First-principles data

With r2SCAN ΔSCF, we obtain for an added Si atom (bonded to 9 Ru at 2.48 to 2.82 Å; in the electrode's outer plane) at Si on Ru's site (in the electrode's outer plane) in a stack of amorphous SiO2 between Ru(0001) electrodes with 1.1 more O per nm² (remark: atoms' shifts narrowly missed their lab check; one small model of the interface; the oxide's binding energies are probably too high) a Si 2p BE (vs. E<sub>F</sub>, calibrated to one measured line) of 99.63 eV.
With LAK ΔSCF on r2SCAN geometries, we obtain for a Si atom (bonded to 4 O at 1.62 to 1.63 Å; 3.0 Å into the amorphous SiO2 from the electrode's outer plane) in a stack of amorphous SiO2 between Pt(111) electrodes (remark: atoms' shifts narrowly missed their lab check; one small model of the interface; the stack has a lower, rebuilt form; the oxide's binding energies are probably too high) a Si 2p BE (vs. E<sub>F</sub>, calibrated to one measured line) of 102.44 eV.